Calculations on Ag2InYSr2Se6 (Cm) with AM05 (remark: doubtful: it includes the strain energy of another functional's geometry) yield a formation energy of -1.26 eV/atom.
With LDA, we obtain for AlMo2TiC2 MAX phase (remark: doubtful: it includes the strain energy of another functional's geometry) a formation energy of -0.54 eV/atom.
With HSE06, we obtain for NiCuP2 (P-3m1) a volume of 13.3 Å³/atom.
Calculations on PbPd2Mn (Fm-3m) (+1.2% (001) biaxial strain) with r2SCAN yield a density of 11.40 g/cm³, a mean distance to the nearest neighbour of 2.823 Å, a shortest distance from Pd to its first shell of neighbours of 2.823 Å, a longest distance from Pd to its first shell of neighbours of 2.823 Å and a strain normal to the (001) plane of -2.151 %.